First-principles data

Compound; Space group; Functional; Result
Rb2CaV2O7 (rubidium calcium vanadium oxide); P21/c; r2SCAN; "electron effective mass along b 18 m₀; electron effective mass at 3° from the a axis 20 m₀; effective mass of electrons at an angle of 3° to the normal of the ab plane 36 m₀"
Mg2MnTaO6 (magnesium manganese tantalum oxide); P1; r2SCAN+U; "effective mass of electrons at an angle of 15° to [101] 0.81 m₀; effective mass of electrons at an angle of 19° to [10−1] 1.1 m₀; electron effective mass at 4° from the normal to the ac plane 14 m₀"
Ca3Fe2W2O12 (calcium iron tungsten oxide); R3m; r2SCAN+U; "ab-plane effective electron mass 1.2 m₀; electron effective mass me* along the c direction 5.4 m₀"
BaCr2H6 (barium chromium hydride); Cmmm; r2SCAN; "electron effective mass me* along the c direction 0.98 m₀; me* along a 1.0 m₀; electron effective mass along b 1.7 m₀"
Sr6N3I2Cl; P-3m1; r2SCAN+rVV10; "ab-plane effective electron mass 0.51 m₀; electron effective mass me* along the c direction 0.66 m₀"
Ge2N3H; Cmc21; r2SCAN; "electron effective mass me* along the c direction 0.29 m₀; electron effective mass along b 0.32 m₀; me* along a 0.33 m₀"
Tl2CaO2; R-3m; r2SCAN+rVV10; "ab-plane effective electron mass 0.59 m₀; electron effective mass me* along the c direction 2.5 m₀"
HgU2I6 (mercury uranium iodide); P-31m; r2SCAN+rVV10; "ab-plane effective electron mass 3.9 m₀; electron effective mass me* along the c direction 7.6 m₀"